Q: What does rev-vdW-DF2 give for an ordered monolayer of the phosphonic acid C2H7O3P (R-PO(OH)2 → RPO3H* + ½ H2, R = ethyl) on (111) face of bare rhodium (4.6 molecules per nm², 2 per cell)?
A: The average number of bonds between adsorbate and surface, N_b is 3 per molecule and the average length of the bonds between the molecule's oxygen and surface rhodium is 2.25 angstrom.

Task: estimate the DFT-r2SCAN result for wz-CdSe (P6_3mc) with Ga substituting on 6.25% of the Cd sites, 1.1×10²¹ cm⁻³ (periodic array of neutral dopants, at the undoped r2SCAN+rVV10 lattice) (remark: the same calculation in HSE06 missed its lab check).
Answer: SOC-induced change in the optical effective mass (undoped host, rigid-band approximation, same electron concentration) 0.0 %

Task: estimate the DD-r²SCAN result for Nb on Mg's site in MgO (space group Fm-3m) (net spin 0 μB at charge +3 and 1 μB at charge +2) (remark: such values missed their lab check).
Answer: lattice relaxation energy in charge state +3, starting from the relaxed structure of charge state +2 1.34 eV, Huang–Rhys factor for lattice relaxation after the charge-state change +2 → +3, evaluated in charge state +3 16, effective vibrational quantum ħΩ at charge +3 along the generalized coordinate Q between charge states +3 and +2 80 meV, lattice relaxation energy in charge state +2, starting from the relaxed structure of charge state +3 1.36 eV, Huang–Rhys factor for lattice relaxation after the charge-state change +3 → +2, evaluated in charge state +2 17 and effective vibrational quantum ħΩ at charge +2 along the generalized coordinate Q between charge states +3 and +2 77 meV

Q: What does RPBE give for scandium at a Σ5 (001) twist boundary in body-centered cubic molybdenum (1.01 solute atoms per nm²) (remark: the same calculation in r2SCAN missed its lab check)?
A: The strongest-binding-site segregation energy, relative to the most stable site in bulk Mo (negative if bound) is -0.40 eV.

Task: estimate the LAK on r²SCAN geometries result for BP (F-43m) at 3.12% C occupancy of the P site (1.3×10²¹ C atoms per cm³) (periodic array of neutral dopants, at the undoped r2SCAN lattice, no spin-orbit coupling) (remark: not checked against measurements).
Answer: depth of the Fermi level below the VBM (pristine host, same hole density, compensating jellium) 0.359 eV

Task: estimate the DFT-r2SCAN result for a Zn atom (neighbours O at 1.88, 1.93 and 2.00 Å; nearest metal Zn at 2.63 Å; 1.56 Å from the defect) at an O vacancy with one H 4.0 Å away (charge 0; as H on metal; the missing O was bonded to 1 Ga and 3 Zn; the metals nearest to the vacant site are Zn at 1.6 Å, Zn at 1.7 Å, Zn at 1.8 Å, Zn at 3.5 Å and Zn at 3.5 Å) in amorphous multicomponent oxide with In, Ga and Zn cations in a mole ratio of 1:3:6 (remark: a learned potential made the glass; this form is never the stable one in HSE06).
Answer: s contribution to the local spin moment in the PAW sphere 0.012 electrons, p-orbital spin population in the atom's PAW sphere 0.034 electrons and d contribution to the atomic spin moment inside the PAW sphere 0.030 electrons

Q: What does RPBE-D3//r²SCAN+rVV10 give for EtSH adsorbed on bare amorphous HfO2 (coverage 0.84 per nm², intact) (remark: not checked against measurements; one small patch, and a learned potential made the glass; at best metastable, as a reacted form is lower in r2SCAN+rVV10)?
A: The adsorption energy E_ads (negative = exothermic) is -1.27 eV.

Task: estimate the HSE06-D3(BJ)//r²SCAN+rVV10 result for the etch step (*Ge)2(*SiH)Ge• + CCl4(g) → (*Ge)2(*SiH)GeCl + CCl3(g) (the dangling bond taking Cl from CCl4) on (2×1) Si₀.₅Ge₀.₅(100) with one hydrogen atom chemisorbed on each atom of the surface dimers (1.22 nm² cell) (remark: its k-points omit Γ, so the gap may be too wide; one random arrangement of the alloy).
Answer: E_LUMO − E_vac of the slab (after the step, any gaseous product desorbed) -3.55 eV

Q: What does PBEsol on HSE06 geometries give for B on the C site adjacent to the C vacancy in 3C-SiC (space group F-43m) (3C polytype, charge 0, spin 1/2, about Cs symmetry, nucleus: Si with 3 C at 1.87 to 1.92 Å, with the most spin) (remark: not a gapped ground state in this method)?
A: The Voronoi spin population of the atom is 0.087 electrons.

Task: estimate the optB88-vdW//rev-vdW-DF2 result for the reaction W(CH3)* → W* + CH3* on Si-terminated tetragonal WSi2(112) precovered with 14.5 Si per nm² (1.24 nm² cell) (remark: the same calculation in rev-vdW-DF2 missed its lab check on clean surfaces' barriers; an adsorbed state may be short-lived; the surface itself rearranges; the search may have missed a lower arrangement of the layer).
Answer: reverse activation barrier from the separately adsorbed products 1.87 eV

Task: estimate the r²SCAN on r²SCAN+rVV10 geometries result for one N2 molecule in amorphous LaAlO3 (at one cell's lowest site, centred 2.5 Å from the nearest atom of the undisturbed glass, closest contact N to O 2.54 Å) (remark: not checked against measurements; a learned potential made the glass).
Answer: incorporation energy relative to the isolated gas species (negative if bound) 0.90 eV

Q: What does r²SCAN+rVV10 give for one bromine atom on suspended defect-free monolayer 1H-WS₂ (at the transition state for passing through) (remark: bonds of the sheet break open; new bonds form within the sheet)?
A: The distance d from the membrane midplane is 0.03 angstrom, the net Bader charge of bromine is -0.38 e, the Br magnetic moment integrated in the PAW sphere is 0.02 μ_B, the shortest distance between the guest Br and the W atoms of the sheet is 2.31 angstrom, the largest sheet-atom displacement is 1.38 angstrom and the substrate deformation energy is 9.56 eV.

Q: What does r²SCAN+rVV10 give for a shorted capacitor of tetragonal (P4mm) BaTiO3 (001) between Pt(001) electrodes (17 cation planes thick, ending in BaO, fcc Pt strained to fit the film, abrupt single-domain model, with Ca in place of all the outermost cations at its top interface, polarized away from the top interface, reached by spontaneous reversal from the opposite polarity, planes counted from the interface that the polarization points away from) (remark: not checked against measurements)?
A: The mean net Bader charge on the cations of cation layer 1 is 1.56 e, the mean net Bader charge on the cations of cation layer 2 is 2.29 e, the mean net Bader charge on the cations of cation layer 3 is 1.56 e, the mean net Bader charge on the cations of cation layer 4 is 2.28 e, the mean net Bader charge on the cations of cation layer 5 is 1.56 e and the mean net Bader charge on the cations of cation layer 6 is 2.28 e.

Task: estimate the HISS result for a •N≡Ga3 dangling bond with an added F, near the interface of Si₃N₄ on polar-face Al₀.₂₅Ga₀.₇₅N (1.0 Å into the Al0.25Ga0.75N from interface 2, the N face, (000-1), of Al0.25Ga0.75N against Si3N4) (remark: one site in one model; a lower structure may be missing; the passivant doesn't stay bonded at the defect; the defect moves or rebonds away from this site; its depth differs with its charge; the same calculation in HSE06 missed its lab check).
Answer: ε(-1/-2) − E_VBM, Al₀.₂₅Ga₀.₇₅N 2.53 eV

Task: estimate the binary-encounter-Bethe (BEB) theory on G0W0 levels//ωB97X-D3(BJ) result for gaseous [LiCl]2 (name: lithium chloride dimer) (remark: not checked against measurements).
Answer: electron collisional ionisation rate coefficient in a Maxwellian plasma with kT_e = 2 eV 3.4e-16 m³/s, electron collisional ionisation rate coefficient in a Maxwellian plasma with kT_e = 3 eV 2.9e-15 m³/s, electron collisional ionisation rate coefficient in a Maxwellian plasma with kT_e = 5 eV 1.8e-14 m³/s and electron collisional ionisation rate coefficient in a Maxwellian plasma with kT_e = 10 eV 8.8e-14 m³/s

Q: What does ωB97X-D3(BJ) give for the gas-phase abstraction Pt(CH3)3Cp + O → Pt(CH2)(CH3)2Cp + OH?
A: The ΔS‡ for the triplet channel referenced to the isolated reactants (T = 298 K, p = 1 bar) is -122.9 J/(mol K) and the zero-point energy contribution to the activation enthalpy relative to the separated reactants on the triplet pathway is -13.2 kJ/mol.